{"compound": "a free-standing (111) film of 6 cation layers cut from polar orthorhombic (Pca21) Hf0.5Zr0.5O2", "system": "polar axis c, Hf and Zr in alternate planes, with 1 × (OH⁻ added on the positive face and H⁺ added on the negative face), doped with 1 La for Hf and 1 interstitial H per 45 Å² cell, dopants in the outermost cation layer at the polarization's positive face", "method": "r²SCAN+rVV10", "remark": "not checked against measurements", "dopant solution energy (H2O and hexagonal La2O3 consumed, monoclinic HfO2 formed) [eV per La]": -2.197}
{"compound": "T-phase (P42/nmc) ZrO2 (101) film with 6 layers of metal ions and vacuum on both sides", "system": "indexed on a 3.6 × 3.6 × 5.2 Å cell, with 2 H2O taken up on each face, doped with 2 La for Zr and 1 O vacancy per 45 Å² cell, dopants in the second cation layer", "method": "one-shot HSE06 on r²SCAN+rVV10 orbitals and geometries", "remark": "not checked against measurements; includes a lasting rearrangement of the host", "energy to incorporate lanthanum from hexagonal La2O3 while expelling monoclinic ZrO2 [eV per La]": -0.241}
{"compound": "freestanding (110)-oriented rutile TiO2 (P42/mnm) film 6 cation layers thick", "system": "2×1 cell, bare, doped with 1 La for Ti and 1 F for O per 38 Å² cell, dopants in the outermost cation layer", "method": "one-shot HSE06 on r²SCAN+rVV10 orbitals and geometries", "remark": "not checked against measurements", "solution energy (taking up hexagonal La2O3 and HF and giving off rutile TiO2 and H2O) [eV per La]": -0.449}